Computed values

Compound; Functional; Surface energy [J/m²]
Cs3HSe2O8 phase III(100) slab; r2SCAN; 0.2